Calculated properties

the aqueous equilibrium [Ge(OH)6]²⁻ + C7H6O3 ⇌ [Ge(C7H4O3)(OH)4]²⁻ + 2 H2O, ligand, in any protonation state: salicylate by DLPNO-CCSD(T)/CBS//B3LYP-D4 plus ωB97M-V/SMD solvation with no outer waters (remark: not checked against measurements, and ωB97M-V/SMD's mean absolute error on binding constants is 9.3 log units) -> logarithm of the equilibrium constant (log_10 K) at 25 °C 14.9
aqueous-phase complexation reaction TaO(OH)3(H2O)2 + C6H6O3 ⇌ Ta(C6H5O3)(OH)4 + 2 H2O, ligand, in any protonation state: maltolate by PBE0-D3(BJ)/SMD//B3LYP-D4 with no outer waters (remark: not checked against measurements, and ωB97M-V/SMD's mean absolute error on binding constants is 9.3 log units) -> logarithm of the equilibrium constant (log_10 K) at 25 °C 9.7
aqueous-phase complexation reaction Zr(OH)4(H2O)2 + C5H2F6O2 ⇌ Zr(C5HF6O2)(OH)3(H2O) + 2 H2O, ligand, in any protonation state: hexafluoroacetylacetonate by r2SCAN-D4/SMD//B3LYP-D4 with 12 explicit outer waters (remark: not checked against measurements, and ωB97M-V/SMD's mean absolute error on binding constants is 2.5 log units) -> logarithm of the equilibrium constant (log_10 K) at 25 °C 10.1
ligand exchange between [MoO2(C3H2O4)(OH)(H2O)]⁻ and C3H4O4 yielding [MoO2(C3H2O4)(C3H3O4)(H2O)]⁻ and H2O in aqueous solution, ligand, in any protonation state: malonate by ωB97M-V/SMD//B3LYP-D4 with no outer waters (remark: not checked against measurements, and ωB97M-V/SMD's mean absolute error on binding constants is 9.3 log units) -> logarithm of the equilibrium constant (log_10 K) at 25 °C -0.9, Δ_rG° at 25 °C 5.3 kJ/mol
reaction of [Pt(OH)4(H2O)2] with C3H4N2 in water to give [Pt(C3H4N2)(OH)4(H2O)] and H2O, ligand, in any protonation state: imidazole by ωB97M-V/SMD//B3LYP-D4 with 12 explicit outer waters plus a DLPNO-CCSD(T) correction found without them (remark: not checked against measurements, and ωB97M-V/SMD's mean absolute error on binding constants is 2.5 log units) -> logarithm of the equilibrium constant (log_10 K) at 25 °C 11.6
ligand exchange between [Ge(OH)5]⁻ and C9H7NO yielding [Ge(C9H6NO)(OH)4]⁻ and H2O in aqueous solution, ligand, in any protonation state: 8-hydroxyquinolinate by r2SCAN-D4/SMD//B3LYP-D4 with 12 explicit outer waters (remark: not checked against measurements, and ωB97M-V/SMD's mean absolute error on binding constants is 2.5 log units) -> logarithm of the equilibrium constant (log_10 K) at 25 °C 7.5
binding of C6H6O2 to aqueous [Sb(OH)6]⁻, giving [Sb(C6H4O2)(OH)4]⁻ with release of 2 H2O, ligand, in any protonation state: catecholate by ωB97M-V/SMD//B3LYP-D4 with 12 explicit outer waters plus a DLPNO-CCSD(T) correction found without them (remark: not checked against measurements, and ωB97M-V/SMD's mean absolute error on binding constants is 2.5 log units) -> logarithm of the equilibrium constant (log_10 K) at 25 °C 5.8
ligand exchange between [TaO(H3SiO4)(OH)3(H2O)]⁻ and H4SiO4 yielding [Ta(H3SiO4)2(OH)4]⁻ and H2O in aqueous solution, ligand, in any protonation state: silicate by ωB97M-V/C-PCM//B3LYP-D4 with no outer waters (remark: not checked against measurements, and ωB97M-V/SMD's mean absolute error on binding constants is 9.3 log units) -> logarithm of the equilibrium constant (log_10 K) at 25 °C 7.3